DFT results

## CaThGa3 (space group Cmcm, No. 63)
DFT-r2SCAN results
mean interband ε2 from 800 to 2500 nm: 27

## Ca3In (space group P6_3/mmc, No. 194)
DFT-r2SCAN results
mean interband ε2 from 800 to 2500 nm: 26

## Zr3Ru (space group P4/mmm, No. 123)
DFT-r2SCAN results
mean interband ε2 from 800 to 2500 nm: 40

## ScZr2Ni4Ge2Si2 (space group Immm, No. 71)
DFT-r2SCAN results
mean interband ε2 from 800 to 2500 nm: 24